Computed values

DFT-HSE06 predicts that the (11-20) surface of rhombohedral CdInPS in No. 160 (thickness t = 4.1 Å) has a calculated VBM–CBM gap of 2.88 eV.
DFT-PBEsol gives the (001) surface of Cs2PdH2 in Pnnm (10.8 Å film) a calculated VBM–CBM gap of 1.82 eV.
vdW-DF-C09 predicts that BaLaPd2P2 in C2/m has a calculated VBM–CBM gap of 0.00 eV.
DFT-PBEsol gives the (110) surface of monoclinic CaAgGa4 in No. 12 (thickness t = 15.3 Å) a calculated VBM–CBM gap of 0.00 eV.